Computed values

r2SCAN meta-GGA gives rhombohedral Al$_6$BAs$_7$ (R3m, No. 160) ((0001) biaxial strain, ε$_∥$ = +2.25%, ε$_⊥$ = 0) a hole eff. mass (directional harmonic avg.) of 0.191 mₑ, a strain energy per atom of 12.54 meV per atom and an average in-plane stress (tensile positive) of 3.923 GPa.

HSE06 hybrid DFT predicts that CrPtF6 (P-1) (on the lattice of CuPtF6) has a hole eff. mass (directional harmonic avg.) of 1.883 mₑ and a largest single-site spin moment (m$_{max}$) of 2.510 μ_B.

TASK predicts that trigonal Pb$_5$ZnSeTe$_5$ (P3m1, No. 156) has a hole eff. mass (directional harmonic avg.) of 0.505 mₑ.

TASK gives Ga2AlB2As5 (Imm2) a hole eff. mass (directional harmonic avg.) of 0.207 mₑ.

r2SCAN meta-GGA predicts that cubic Co$_4$P$_6$N$_{12}$S (I-43m, No. 217) (remark: not the ground state; doubtful) has a hole eff. mass (directional harmonic avg.) of 6.914 mₑ.

r2SCAN+SOC predicts that trigonal CaBePH (P3m1, No. 156) has a hole eff. mass (directional harmonic avg.) of 0.447 mₑ.

SOGGA gives tetragonal Cu$_2$CaGeSe$_4$ (I-42m, No. 121) a hole eff. mass (directional harmonic avg.) of 0.731 mₑ.

DFT-LDA gives tetragonal Zn$_2$SiO$_4$ (I-42d, No. 122) (uniaxial [001] strain of -3%, laterally clamped) (remark: doubtful) a hole eff. mass (directional harmonic avg.) of 2.781 mₑ.

vdW-DF3-opt2 predicts that tetragonal Ba$_2$AsH (P4/nmm, No. 129) has a hole eff. mass (directional harmonic avg.) of 0.367 mₑ, a shear modulus (VRH average) of 19.04 GPa, a Young's modulus (Voigt–Reuss–Hill average) of 48.59 GPa, a stiffness matrix element C11 of 59.12 GPa and a stiffness matrix element C12 of 28.26 GPa.

r2SCAN meta-GGA gives triclinic Ag$_2$CdZn$_3$Ga$_2$S$_8$ (P1, No. 1) (under uniaxial strain of +3% in the [010] direction) a hole eff. mass (directional harmonic avg.) of 0.565 mₑ, a strain energy per atom of 3.961 meV per atom and a stress along the uniaxial loading direction (positive for tension) of 2.097 GPa.

r2SCAN meta-GGA predicts that trigonal RaAs$_2$O$_6$ (P-31m, No. 162) has a hole eff. mass (directional harmonic avg.) of 2.233 mₑ.

r2SCAN meta-GGA predicts that Rb4Mg2SnSi (Amm2) has a hole eff. mass (directional harmonic avg.) of 1.364 mₑ, a shear modulus (VRH average) of 7.20 GPa, a Young's modulus (Voigt–Reuss–Hill average) of 18.40 GPa, a Voigt-Reuss-Hill Poisson ratio ν$_{VRH}$ of 0.277 and an aggregate compressional wave velocity V$_P$ of 2.923 km s⁻¹.